DFT results

A Cl atom (in AlCl2; bonded to Al) of reacted AlCl3 (split into AlCl2 (on Hf and O) and Cl (on Hf)) on pristine (001) facet of m-HfO₂ (adsorbate coverage of 0.95 per nm²) was studied in PBEsol ΔSCF on r2SCAN+rVV10 geometries (remark: its lab check passed, but had no case like this; the surface is metastable, as it has a lower form; other products may be lower), where its Cl 2p3/2 binding energy (referenced to the vacuum level of the adsorbate-free surface, calibrated to one measured line) equals 204.07 eV.
Within HSE06 ΔSCF on r2SCAN+rVV10 geometries, a Cl atom (bonded to Si) of intact adsorbed SiHCl3 on bare monoclinic ZrO2(-111) (coverage 0.75 per nm²) (remark: its lab check passed, but had no case like this; at best metastable, as a reacted form is lower) is found to have a Cl 2p3/2 binding energy (referenced to the vacuum level of the adsorbate-free surface, calibrated to one measured line) of 204.16 eV.
Within r2SCAN ΔSCF on r2SCAN+rVV10 geometries, a Cl atom (in CH3AlClO3; bonded to Al; accepting an H bond from O) of the adsorbed product of the step O-AlMeCl* + O3 → O-AlCl(CH2-OOOH)* (earlier: AlMe2Cl monomer binds at O-H and loses Me as CH4) on (101)-oriented α-cristobalite SiO₂ with a single-silanol surface concentration of 4.9 × 10¹⁴ cm⁻² (adsorbate coverage of 0.61 per nm²) (remark: its lab check passed, but had no case like this; the product may have lower forms) is found to have a Cl 2p3/2 binding energy (referenced to the vacuum level of the adsorbate-free surface, calibrated to one measured line) of 204.92 eV.